Computed values

compound & symmetry & system & theory & remark & C$_{Q}$(⁹⁹Tc) [MHz] \\
\hline
wurtzite gallium nitride & P6$_{3}$mc, hexagonal & Tc on the Ga site, charge +2, spin 1, about C3v symmetry, nucleus: Tc with 4 N at 1.90 to 1.92 Å, part of the defect and with the most spin & PBEsol on HSE06 geometries & not checked against measurements & -3.46 \\
monoclinic HfO2 & P21/c & Tc on Hf's site, charge +2, spin 1/2, about C1 symmetry, nucleus: Tc with 7 O at 1.82 to 2.27 Å, part of the defect and with the most spin & DD-PBE0 on HSE06 geometries & not checked against measurements & 62.7 \\
sapphire (alumina) & - & Tc on the Al site, charge +2, spin 1, about C1 symmetry, nucleus: Tc with 6 O at 1.85 to 1.99 Å, part of the defect and with the most spin & PBEsol on HSE06 geometries & not checked against measurements; the sign means little, as η is near 1 & 37.1 \\